Formula  Symmetry  Method  Result
CsCo₄Te₄  C2/m  r2SCAN  crystallographic density D_x 6.04 g/cc; energy of cohesion 3.39 eV atom⁻¹; Fermi-level density of states 0.09 per eV per atom
Li2AuSn2  I41/amd  r2SCAN  crystallographic density D_x 6.96 g/cc; decomposition energy ΔE_d (compound minus competing phases) 182 meV/atom; energy of cohesion 2.91 eV atom⁻¹; Fermi-level density of states 0.35 per eV per atom
In₃O  P-3m1  r2SCAN  crystallographic density D_x 7.05 g/cc; energy of cohesion 3.25 eV atom⁻¹; Fermi-level density of states 0.31 per eV per atom
TiCuAl₄  I4/mmm  PBEsol  crystallographic density D_x 4.16 g/cc; decomposition energy ΔE_d (compound minus competing phases) 29 meV/atom; Fermi-level density of states 0.42 per eV per atom
Ca₇Ti₆Nb₂O₂₄  R32  r2SCAN+rVV10  crystallographic density D_x 4.18 g/cc; decomposition energy ΔE_d (compound minus competing phases) 42 meV/atom; energy of cohesion 6.65 eV atom⁻¹
MgGeTeO₆  P4₂nm  r2SCAN  crystallographic density D_x 5.75 g/cc; energy of cohesion 4.55 eV atom⁻¹
RuBe₂Al₄  Cmmm  PBEsol  crystallographic density D_x 3.99 g/cc; decomposition energy ΔE_d (compound minus competing phases) 70 meV/atom; Fermi-level density of states 0.18 per eV per atom
K₂MgHgCdTe₄  I222  r2SCAN+rVV10  crystallographic density D_x 4.95 g/cc; decomposition energy ΔE_d (compound minus competing phases) 22 meV/atom; energy of cohesion 2.57 eV atom⁻¹